Calculated properties

C6Cl2N2S4 in P21/c / HSE06+D3 / minimum first-shell distance around Cl 1.702 Å / longest Cl–neighbour distance in the first coordination sphere 1.702 Å
Mo3Ir2Ni in P-6m2 / PET-OMat-S (machine-learned potential) (remark: without LO-TO splitting) / highest Γ-point phonon frequency 242 cm^-1
Sr2ZrPd3Sb4 in P-4m2 / MACE-MPA-0 (machine-learned potential) / K_0 69 GPa
Mg2ZrGeN4 in P2/m / rVV10 / reciprocal of the direction-averaged inverse hole effective mass 0.343 m₀
CoCrRhSe4 in Cm, on the lattice of CoTiRhSe4 / PBEsol+DMFT / largest long-lived d-shell local moment in the paramagnetic state 3.173 μB / largest unscreened (instantaneous) d-shell local moment 3.423 μB
C16H30Si2 in P-1, at 1.5 GPa / DFT-LDA / calculated min. direct gap 3.608 eV
Pb2Ti2O5 in P4/mmm / PBEsol+U / average volume per atom 13.7 Å^3/atom
KBe2BO3H2 in R32 / HSE06@PBE / calculated min. direct gap 6.439 eV
Sr3PbSn2O9 in P-3m1, at 16 GPa / r2SCAN meta-GGA / average volume per atom 12.9 Å^3/atom
Cs2SiH6 in Fm-3m, -1% uniaxial strain along [001] / HSE06 hybrid DFT / mass density 3.216 g/cc / mean nearest-neighbor separation 1.928 Å / minimum first-shell distance around Si 1.606 Å / longest Si–neighbour distance in the first coordination sphere 1.607 Å / avg. transverse strain ε_T 0.288 %
tetragonal mercury monoxide / OFR2 / DOS near E_F (about ±0.2 eV) 0.393 states/eV per atom / average v_F 3.127 10⁵ m/s
Fe5Sn in P-3m1, -3% biaxial strain in the (0001) plane / DFT (PBEsol) / lattice parameter a 3.962 Å / lattice constant c 5.291 Å / mass density 9.185 g/cc / mean nearest-neighbor separation 2.420 Å / minimum first-shell distance around Fe 2.382 Å / longest Fe–neighbour distance in the first coordination sphere 2.903 Å
C7H8N4S in P21 / RS-DDH / calculated VBM–CBM gap 4.88 eV
SrCu2PbSb2 in P-3m1 / DFT (PBEsol) / DOS near E_F (about ±0.2 eV) 0.188 states/eV per atom / Voigt–Reuss–Hill shear modulus 28.81 GPa / Young's modulus (Voigt–Reuss–Hill average) 74.07 GPa / C11 115.5 GPa / C12 54.43 GPa / C13 37.46 GPa
HfSn3O8 in C222 / LAK (remark: doubtful: it includes the strain energy of another functional's geometry) / ΔE_f -2.45 eV per atom
Pd3Co3Pt2Ni2 in P4mm, on the lattice of Fe3Co3Pt2Ni2 / DFT (PBEsol) / mean nearest-neighbor separation 2.476 Å / mean bond length between the Pd site and its 8 nearest neighbours 2.481 Å